compound  theory  result
ligand-exchange pathway from NbHCl<sub>4</sub> + SiH<sub>4</sub> to NbH<sub>2</sub>Cl<sub>3</sub> + SiH<sub>3</sub>Cl in the gas phase  ωB97X-D3(BJ)  Nb-H distance (new bond, first product) 1.72 Å; Mayer bond order of the new Nb-H bond in the first product 0.94; q_Nb (Hirshfeld, product 1) 0.67 e; newly formed Si–Cl bond distance in product 2 2.05 Å; Si-Cl Mayer BO (bond formed, product 2) 1.13; Hirshfeld charge of the silicon atom in the second product 0.34 e
the gas-phase ligand exchange Nb(N(CH3)2)5 + Si2H6 → NbH(N(CH3)2)4 + CH3N(CH3)SiH2SiH3  ωB97X-D3(BJ)  Nb-H distance (new bond, first product) 1.74 Å; Mayer bond order of the new Nb-H bond in the first product 0.91; q_Nb (Hirshfeld, product 1) 0.76 e; newly formed Si–N bond distance in product 2 1.72 Å; Si-N Mayer BO (bond formed, product 2) 1.12; Hirshfeld charge of the reaction-site Si atom in the second product 0.26 e